Formula, Space group, System, Functional, Remark, Result, expt.
TiTaIr2, P4/mmm, "(110) surface, 6.1 Å film", DFT (r2SCAN), -, specific surface energy 2.69 J m⁻², -
SnI2O6F2, P21, "sheet, 2 layers", HISS, doubtful, ionization potential 8.57 eV, -
CuGeAsSe, R3m, "neutral Cu-on-As antisite, 28-atom cell", optPBE-vdW, -, electronic density of states near the Fermi level (within about 0.4 eV) 0.252 states/eV per atom, -
tetragonal CuIn4Pd5, #123, "(110)-oriented surface, 9.1 Å film", DFT (PBEsol), -, computed band gap 0.00 eV, -
Tl2LiAgIBrCl2, Pmm2, -, hybrid DFT (HSE06), doubtful: the cell and its end members may not have kept one structure, mixing enthalpy with respect to Pmm2 Tl2LiAgBr2Cl2 and Pmm2 Tl2LiAgI2Cl2 -3.242 meV/atom, -
cubic CoCuInSc, #216, "point defect V_In^0, 32-atom cell, from the pure elements", DFT (r2SCAN), doubtful, formation enthalpy 3.51 eV, -
CuAl2O4, I41/amd, -, DFT (r2SCAN), doubtful: it relaxed to a cell whose proportions differ from the given one's by over 8%, electronic density of states near the Fermi level (within about 0.4 eV) 0.125 states/eV per atom; spin polarization near EF -92.30 %; maximum atom-resolved spin moment 0.714 μB, -
tetragonal Ir2Ti3W, #123, -, DFT (r2SCAN), -, cell parameter a 3.124 angstrom; unit-cell parameter c 9.323 angstrom; crystallographic density Dx 12.99 g/cc; average nearest-neighbor distance 2.679 angstrom; smallest interatomic separation 2.669 angstrom, -
trigonal Ca3Ge2In3Ir, #157, "point defect Si_Ge, 1 in 6", DFT (PBEsol), -, energy of substitution 0.37 eV, -
hexagonal Co3Si, #194, "point defect W_Co, 1 in 18", DFT (PBEsol), -, energy of substitution 0.59 eV, -
ScInSnF6, P3, "sheet, 1 layer", vdW-DF-C09, doubtful, ionization potential 7.78 eV, -
orthorhombic Se4TaW, #51, "point defect W_Se^0 (next to 2 Ta and 1 W), 24-atom cell", HISS, -, electronic density of states near the Fermi level (within about 0.4 eV) 0.199 states/eV per atom, -
tetragonal MoTa2, #139, "(110)-oriented surface, 11.3 Å film", DFT (r2SCAN), -, vacuum work function 4.75 eV, -
tetragonal GeHfSe, #129, "point defect Br_Se, 1 in 16", DFT (r2SCAN), doubtful, energy of substitution 1.09 eV, -
CaYSeS, R3m, "(11-20) surface, 5.9 Å film", HISS, -, computed band gap 0.00 eV, -
rhombohedral Co4Rh3, #160, -, DFT (r2SCAN), -, electronic density of states near the Fermi level (within about 0.4 eV) 1.042 states/eV per atom; spin polarization near EF -42.50 %; maximum atom-resolved spin moment 2.171 μB, -
orthorhombic Al12NbTiW2, #47, -, DFT (r2SCAN), -, cell parameter a 3.805 angstrom; lattice parameter b 7.621 angstrom; unit-cell parameter c 8.396 angstrom, -
SrHgSn, P63mc, "(11-20) surface, 7.4 Å film", PET-MAD-S 1.6 (machine-learned potential), -, specific surface energy 0.72 J m⁻², -
tetragonal HfIr2Y, #123, "point defect Nb_Hf, 1 in 8", DFT (r2SCAN), -, cell parameter a 3.204 angstrom; average of the 8 shortest interatomic distances from the doping site 2.734 angstrom; ΔV/V (per-atom volumes) -0.246 %, -
orthorhombic alumina, #36, -, HSEsol, -, computed smallest direct gap 5.962 eV, "Al2O3 (α (sapphire), R-3c): band gap 8.8 eV"
hexagonal AlErNi, #189, -, hybrid DFT (HSE06), -, electronic density of states near the Fermi level (within about 0.2 eV) 0.585 states/eV per atom; spin polarization near EF 3.00 %; maximum atom-resolved spin moment 3.038 μB, -
monoclinic MgO8P2Sn, #12, -, DFT (PBEsol), -, electron effective mass m* 0.55 mₑ, -
monoclinic In2Se6Ti3, #12, "(010)-oriented surface, 16.0 Å film", hybrid DFT (HSE06), -, computed band gap 0.00 eV, -
monoclinic CGe2Si5, #8, "(010)-oriented surface, 9.2 Å film", HSEsol, -, electron affinity χ 4.50 eV, -